Relaxed structures from a DFT study of the reaction Ni(dmap)2* → Ni(dmap)* + dmap* on Ni/Si-terminated NiSi(111) precovered with 10.4 O per nm²

They can include metastable forms and reference structures, such as a clean host or a free molecule. Learned potentials proposed many of the starting structures, and made any amorphous part.

A slab (Ni56O16Si64), relaxed in rev-vdW-DF2 with the first 68 atoms held:
136
Lattice="12.7812 0 0 -2.3901 12.0786 0 0 0 27.5" pbc="T T F"
Si 12.391 1.375 6
Si 5.402 4.395 6
Si 11.195 7.415 6
Si 4.207 10.434 6
Ni 7.761 0.351 6.214
Ni 0.773 3.371 6.214
Ni 6.566 6.391 6.214
Ni -0.422 9.41 6.214
Si 2.795 2.331 6.349
Si 8.588 5.351 6.349
Si 1.6 8.37 6.349
Si 7.393 11.39 6.349
Si 8.068 2.721 6.425
Si 1.08 5.741 6.425
Si 6.873 8.76 6.425
Si -0.115 11.78 6.425
Ni 10.09 1.681 6.56
Ni 3.102 4.701 6.56
Ni 8.895 7.721 6.56
Ni 1.907 10.74 6.56
Si 5.46 0.657 6.774
Si 11.253 3.677 6.774
Si 4.265 6.697 6.774
Si 10.058 9.716 6.774
Ni 4.741 2.824 7.511
Ni 10.534 5.844 7.511
Ni 3.546 8.863 7.511
Ni 9.339 11.883 7.511
Ni 1.213 1.257 7.78
Ni 7.007 4.277 7.78
Ni 0.018 7.296 7.78
Ni 5.811 10.316 7.78
Si 7.483 0.404 8.517
Si 0.494 3.424 8.517
Si 6.288 6.443 8.517
Si -0.701 9.463 8.517
Ni 8.646 2.4 8.731
Ni 1.658 5.42 8.731
Ni 7.451 8.439 8.731
Ni 0.463 11.459 8.731
Si 10.668 1.36 8.866
Si 3.16 1.75 8.942
Si 3.68 4.379 8.866
Si 8.953 4.77 8.942
Si 9.473 7.399 8.866
Si 1.965 7.789 8.942
Si 2.485 10.419 8.866
Si 7.758 10.809 8.942
Ni 5.182 0.71 9.077
Ni 10.975 3.73 9.077
Ni 3.987 6.749 9.077
Ni 9.78 9.769 9.077
Si 6.345 2.706 9.291
Si -0.643 5.725 9.291
Si 5.15 8.745 9.291
Si -1.838 11.765 9.291
Ni -0.167 1.853 10.028
Ni 5.627 4.873 10.028
Ni -1.362 7.892 10.028
Ni 4.432 10.912 10.028
Ni 9.087 0.286 10.296
Ni 2.099 3.305 10.296
Ni 7.892 6.325 10.296
Ni 0.903 9.345 10.296
Si 8.368 2.453 11.033
Si 1.38 5.472 11.033
Si 7.173 8.492 11.033
Si 0.185 11.512 11.033
Si 11.085 0.73 11.273
Ni 2.522 7.485 11.26
Ni 8.31 10.517 11.323
Ni 3.707 1.409 11.352
Si 4.069 3.695 11.383
Si 10.319 9.389 11.391
Si 2.854 9.856 11.394
Si 11.466 3.302 11.513
Ni 9.456 4.448 11.525
Si 4.543 6.491 11.483
Si 9.826 6.765 11.486
Ni 4.869 8.781 11.503
Ni -2.083 11.771 11.543
Si 5.775 0.326 11.576
Ni 6.116 2.649 11.64
Ni -0.948 5.67 11.555
Si 7.264 4.79 11.78
Si 6.031 10.774 11.79
Si 1.423 1.772 11.905
Si 0.279 7.806 11.87
Ni -0.584 9.918 12.443
Ni 0.644 3.902 12.475
Ni 6.56 6.963 12.532
Ni 9.889 1.957 12.663
Ni 2.882 5.187 12.711
Ni 8.762 8.4 12.727
Ni 1.725 11.297 12.746
Ni 7.717 0.693 12.754
Ni 5.394 4.91 12.895
Ni 11.26 7.464 13.205
Ni 11.559 0.294 13.373
Ni 3.183 8.937 13.431
Ni 4.297 3.015 13.57
Si 2.068 7.037 13.569
Ni 5.052 10.405 13.722
Si 9.074 4.442 13.837
Si -1.685 11.333 13.844
Si 6.587 2.703 13.889
Si -0.903 5.341 13.872
Si 8.748 10.171 13.994
Si 3.124 0.719 14.058
Ni 0.592 1.992 14.059
Ni 0.733 8.738 14.144
Si 8.013 7.135 14.306
Si 11.281 2.369 14.543
O 7.939 3.455 14.514
O 10.684 4.105 14.479
Si 5.558 7.288 14.637
O 4.767 8.723 14.576
Si 1.275 4.017 14.737
Si 3.798 4.945 14.742
O 8.891 5.825 14.724
Si 2.102 10.409 14.728
O 1.695 0.19 14.806
Si 9.307 0.564 14.798
O 3.528 1.979 14.935
Si -1.337 8.803 14.902
O 7.842 11.213 14.887
Si 6.728 0.115 15.037
O 10.312 10.199 14.996
O 6.178 1.659 15.106
O 0.139 5.181 15.161
O 4.616 6.183 15.466
O 6.958 7.466 15.541
O 10.183 1.742 15.626
O 2.559 4.454 15.724
O 3.157 11.217 15.731
O 8.123 0.138 15.903
